{"compound": "(0001)-oriented hexagonal La2O3 with a hydroxylated surface carrying 10.0 OH sites per nm²", "system": "surface O atom (bonded to H and 3 La; 0.2 Å below the adsorbate-free surface's top heavy atom) beside the adsorbed product of the step O-H* + MoO2Cl2 → O-MoO2Cl* + HCl, adsorption density 0.83 nm⁻²", "method": "r2SCAN ΔSCF on r2SCAN+rVV10 geometries", "remark": "its lab check passed, but had no case like this; one of several forms of this termination; the surface is metastable, as it has a lower form; the substrate's O line converged slowly; the product may have lower forms", "initial-state part of BE(O 1s) − BE(substrate O 1s) [eV]": 0.85}
{"compound": "amorphous Al2O3 surface with an OH density of 7.2 nm⁻²", "system": "tetrakis(dimethylamido)molybdenum adsorbed on a full inhibitor layer of acetylacetone (enol) (bound by Hacac + OH* → C5H7O2* + H2O; 3.6 per nm²), in-plane cell area 1.11 nm²", "method": "transition-state theory on r2SCAN+rVV10", "remark": "not checked against measurements; one patch of a glass that a learned potential made; the slab has a lower form; with estimated vibrations", "common logarithm of k_des in s⁻¹ for the molecularly adsorbed species leaving intact at 150 °C": 12.4}
{"compound": "gas-phase dissociative electron attachment e⁻ + AcOnBu → CH3CH2CH2CHOC(O)CH3⁻ + H", "system": "parent molecule: butyl acetate", "method": "B2GP-PLYP-D3(BJ)//ωB97X-D3(BJ)", "remark": "not checked against measurements", "reaction threshold energy from thermochemistry at 0 K [eV]": 3.61}
{"compound": "interstitial Ir atom in amorphous hydrogenated silicon nitride, a-SiN:H, containing 20 at.% H", "system": "q = 0, cell-to-cell mean", "method": "HSE06 on r2SCAN geometries", "remark": "not checked against measurements; the glass is a bond-switching model; may be too low, as a lower state was found", "barrier for 10 Å migration out of its deepest site [eV]": 3.56}